First-principles data

transition-state theory with Eckart tunneling on ωB97M-V//ωB97X-D3(BJ) predicts that the gas-phase reaction Si(CH3)3(N(CH3)2) + Si(NH2)4 → Si(CH3)3(NHSi(NH2)3) + HN(CH3)2 (second reactant: a molecular model of an amino group; surface modeled: silicon nitride) (remark: not checked against measurements) has a log10 of the high-pressure-limit rate constant (cm³ molecule⁻¹ s⁻¹) at 100 °C of -34.2, a log10 of the high-pressure-limit rate constant (cm³ molecule⁻¹ s⁻¹) at 200 °C of -30.4, a log10 of the high-pressure-limit rate constant (cm³ molecule⁻¹ s⁻¹) at 300 °C of -27.9 and a log10 of the high-pressure-limit rate constant (cm³ molecule⁻¹ s⁻¹) at 400 °C of -26.1.